{"compound": "diamond cubic Si", "space_group": "Fd-3m", "system": "(110) surface, 9.6 Å film, hydrogen-capped", "method": "revTPSS", "remark": "doubtful: it includes the strain energy of another functional's geometry", "surface formation energy with respect to the bulk and H2 molecules [J/m²]": 0.090}
{"compound": "4H-Ge(0001) surface", "system": "13.1-Å-thick slab passivated with hydrogen", "method": "r²SCAN+D3(BJ)", "remark": "doubtful: it includes the strain energy of another functional's geometry", "surface formation energy with respect to the bulk and H2 molecules [J/m²]": 0.388}
{"compound": "3C-SiC", "space_group": "F-43m", "system": "(110) surface, 7.7 Å film, hydrogen-capped", "method": "WC", "remark": "doubtful: it includes the strain energy of another functional's geometry", "surface formation energy with respect to the bulk and H2 molecules [J/m²]": -0.036}
{"compound": "SiGe(11-20) surface", "space_group": "R-3m", "system": "7.9-Å-thick slab passivated with hydrogen", "method": "PET-OMat-S (machine-learned potential)", "surface formation energy with respect to the bulk and H2 molecules [J/m²]": 0.161}